Calculated properties

1. reaction Ni(Cp)* → Ni* + (Cp)* on Ni/Si-terminated NiSi(010) (axes b < a < c): RPBE//rev-vdW-DF2 (remark: this method puts whole depositions too far uphill) energy of reaction with all species adsorbed separately -0.20 eV
2. reaction Si2H6* → 2 SiH3* on Si-terminated C54-TiSi2(111) precovered with 5.9 I per nm², slab cell with a surface area of 1.36 nm²: r2SCAN+rVV10//rev-vdW-DF2 (remark: not checked against measurements; the surface itself rearranges; the layer has a lower arrangement that the search missed) energy of reaction with all species adsorbed separately -0.48 eV
3. Si(100)-(2×1) slab fully Br-capped at the dimers, one Br per dimer atom, etch step (*Si)2SiBr2 + H(g) → (*Si)SiHBr2 + *Si• (H• breaking the Si-Si back bond; once the site has reacted with 1 Br2), 1.18 nm² slab cell: HSE06-D3(BJ)//r2SCAN+rVV10 (remark: not checked against measurements; includes the strain of a crowded layer; one ligand starts as a bridge to another atom; other bonds change too) product energy relative to the isolated reactants, at the most favourable site found -2.18 eV
4. the reaction CHCCHCHCC* + O* → CCCHCHCC* + OH* on Rh(100): RPBE//rev-vdW-DF2 (remark: not checked against measurements) energy of reaction with all species adsorbed separately 0.00 eV
5. Al(CH3)Cl2* → AlCl2* + CH3* step on Al-terminated D0₂₃ ZrAl3(110): rev-vdW-DF2 (remark: this method puts whole depositions too far uphill) energy of reaction with all species adsorbed separately 0.34 eV
6. amorphous As2Se3, reaction As-As + HCl → As-Cl + H-As of one molecule with one As-As bond, at one 2.48 Å bond picked as typical, with the attacked As bonded to 2 Se and 1 As, and the leaving As to 2 Se and 1 As at angles of 97° and 102° to the bond: r2SCAN on r2SCAN+rVV10 geometries (remark: the same calculation in r2SCAN+rVV10 missed its lab check on reaction energies; a learned potential made the glass; the attacked bond doesn't fully break) overall reaction energy from the free gas molecule and guest-free glass to the product (negative if downhill) 0.65 eV
7. the reaction HCOOH* → HCO* + OH* on Ru(0001) precovered with 1.3 dmbd per nm², 1.59 nm² cell, dmbd: 2,3-dimethylbutadiene: optB88-vdW//rev-vdW-DF2 (remark: not checked against measurements; an adsorbed state may be short-lived) energy of reaction with all species adsorbed separately -0.48 eV
8. dissociation step *CHCHC → *CHC + *CH on O/Ir(211) with 5.5 O atoms per nm² already on the surface, slab cell with a surface area of 1.09 nm²: rev-vdW-DF2 (remark: not checked against measurements) energy of reaction with all species adsorbed separately -0.30 eV
9. the reaction Hf(NH3)CpCl3* → Hf(NH2)CpCl3* + H* on Hf/N-terminated HfN(100): RPBE//rev-vdW-DF2 (remark: this method puts whole depositions too far uphill; an adsorbate's ring lies on the surface, and has nearly left its metal) energy of reaction with all species adsorbed separately -1.16 eV
10. amorphous hydrogenated silicon carbide (a-SiC:H) containing 42 at.% hydrogen (Si40C44H60 model), reaction Si-C + HBr → Si-Br + H-C of one molecule with one Si-C bond, 1.89 Å bond (low-product choice), Si attacked with 4 C neighbours, leaving C with 1 H and 3 Si neighbours at 84°, 113° and 116° to the bond: r2SCAN on r2SCAN+rVV10 geometries (remark: the same calculation in r2SCAN+rVV10 missed its lab check on reaction energies; the glass is a bond-switching model) overall reaction energy from the free gas molecule and guest-free glass to the product (negative if downhill) -1.14 eV
11. reaction CuCl* → Cu* + Cl* on Al/Cu-terminated θ-CuAl2(101): RPBE//rev-vdW-DF2 (remark: this method puts whole depositions too far uphill) energy of reaction with all species adsorbed separately -0.19 eV
12. otherwise clean Ge(001)-2×1 with an in-plane strain of −3.0%, reaction SiH3* → SiH2* + H* (decomposition of an adsorbed fragment; the group's H moves to a surface Ge atom that is three or more bonds from its site, and its Si atom bonds to a surface Ge atom that is two bonds from its site) at the two atoms of one dimer (Ge-SiH3 and Ge-H), in-plane supercell area 2.41 nm²: RPBE//r2SCAN+rVV10 (remark: not checked against measurements) reaction energy for forming the product at the most favorable site found -0.04 eV
13. Al(CH3CH(CH2)CH3)2Cl* decomposition to Al(CH3CH(CH2)CH3)Cl* and CH3CH(CH2)CH3* on the Al-terminated (100) surface of NiAl: optB88-vdW//rev-vdW-DF2 (remark: this method puts whole depositions too far uphill) energy of reaction with all species adsorbed separately -0.47 eV
14. amorphous SiOCN with 11% H (modelled as Si40O40N18C10H14), reaction Si-O + H2S → Si-SH + H-O of one molecule with one Si-O bond, at one 1.68 Å bond picked for a low product, with the attacked Si bonded to 2 O, 1 N and 1 C, and the leaving O to 2 Si at an angle of 153° to the bond: PBE0-D3(BJ) on r2SCAN+rVV10 geometries (remark: the same calculation in r2SCAN+rVV10 missed its lab check on reaction energies; the glass is a bond-switching model) overall reaction energy from the free gas molecule and guest-free glass to the product (negative if downhill) -0.45 eV
15. amorphous GeS2, reaction Ge-S + HBr → Ge-Br + H-S of one molecule with one Ge-S bond, at one 2.35 Å bond picked for a low transition state, with the attacked Ge bonded to 2 S, and the leaving S to 2 Ge at an angle of 83° to the bond: rev-vdW-DF2 on r2SCAN+rVV10 geometries (remark: the same calculation in r2SCAN+rVV10 missed its lab check on reaction energies; a learned potential made the glass) overall reaction energy from the free gas molecule and guest-free glass to the product (negative if downhill) -0.84 eV
16. vitreous GeSe, reaction Ge-Ge + NH3 → Ge-NH2 + H-Ge of one molecule with one Ge-Ge bond, representative site, bond length 2.64 Å, first shell of attacked Ge: 2 Se + 1 Ge, first shell of leaving Ge: 2 Se + 2 Ge at 109°, 111°, 131° to the bond: r2SCAN on r2SCAN+rVV10 geometries (remark: the same calculation in r2SCAN+rVV10 missed its lab check on reaction energies; a learned potential made the glass; other bonds change too; includes a lasting rearrangement of the glass) overall reaction energy from the free gas molecule and guest-free glass to the product (negative if downhill) 2.17 eV
17. reaction Si2H6* → 2 SiH3* on Si-terminated PtSi(011) (axes b < a < c) precovered with 5.1 F per nm², slab cell with a surface area of 1.58 nm²: r2SCAN+rVV10//rev-vdW-DF2 (remark: not checked against measurements; it may split as it lands) energy of reaction with all species adsorbed separately -0.56 eV
18. vitreous Hf2Si2O5N2, reaction Si-O + H2 → Si-H + H-O of one molecule with one Si-O bond, at one 1.59 Å bond picked as typical, with the attacked Si bonded to 2 O and 2 N, and the leaving O to 1 Si and 1 Hf at an angle of 171° to the bond: r2SCAN on r2SCAN+rVV10 geometries (remark: the same calculation in r2SCAN+rVV10 missed its lab check on reaction energies; a learned potential made the glass; the search is unsure in glasses with a metal; the attacked bond doesn't fully break) overall reaction energy from the free gas molecule and guest-free glass to the product (negative if downhill) 1.41 eV
19. amorphous Sc2O3, reaction Sc-O + HF → Sc-F + H-O of one molecule with one Sc-O bond, at one 2.06 Å bond picked for a low transition state, with the attacked Sc bonded to 6 O, and the leaving O to 4 Sc at angles of 98°, 103° and 145° to the bond: rev-vdW-DF2 on r2SCAN+rVV10 geometries (remark: the same calculation in r2SCAN+rVV10 missed its lab check on reaction energies; a learned potential made the glass; other bonds change too; the search is unsure in glasses with a metal; the molecule falls apart with no barrier; the attacked bond doesn't fully break) overall reaction energy from the free gas molecule and guest-free glass to the product (negative if downhill) -1.49 eV
20. the reaction SiF4* → SiF3* + F* on Si-terminated tetragonal WSi2(112) precovered with 9.6 F per nm², 1.24 nm² cell: rev-vdW-DF2 (remark: not checked against measurements; the surface itself rearranges; the layer rearranges into a higher form than its reference, and a lower one may exist; an adsorbed state may be short-lived; may include a further rebuilding of the surface) energy of reaction with all species adsorbed separately 0.95 eV
21. silicon-rich a-SiN:H ([H] = 13 at.%, cell composition Si52N56H16), reaction Si-H + HCl → Si-Cl + H2 of one molecule with one Si-H bond, lowest value found among bonds of this type: PBE0-D3(BJ) on r2SCAN+rVV10 geometries (remark: the same calculation in r2SCAN+rVV10 missed its lab check on reaction energies; the glass is a bond-switching model) reaction energy ΔE (from the isolated molecule and bare glass, byproduct released as gas, negative if favorable) -1.24 eV
22. surface reaction RhCl2(ads) → RhCl(ads) + Cl(ads) on Al/Rh-terminated RhAl(110) initially covered with Al(CH3) at 6.9 per nm², slab cell with a surface area of 1.01 nm²: r2SCAN+rVV10//rev-vdW-DF2 (remark: this method puts whole depositions too far uphill; an adsorbed state may be short-lived; only a state on top of the layer, and a chemisorbed one may have been missed; the layer rearranges into a higher form than its reference, and a lower one may exist) energy of reaction with all species adsorbed separately -4.66 eV
23. the reaction CH3CH(CH)N* → CH3C(CH)N* + H* on Co/Si-terminated CoSi2(110): RPBE//rev-vdW-DF2 (remark: not checked against measurements) energy of reaction with all species adsorbed separately -0.01 eV
24. the reaction Zr(MeCp)* + H* → Zr* + MeCpH* on Si-terminated ZrSi2(021) (axes c < a < b), MeCpH: 1-methylcyclopentadiene: rev-vdW-DF2 (remark: this method puts whole depositions too far uphill) energy of reaction with all species adsorbed separately 1.96 eV